DFT results

Be2KBO3Br2 [R32] by PBEsol -> hole conductivity effective mass (directional harmonic mean) 1.483 m_0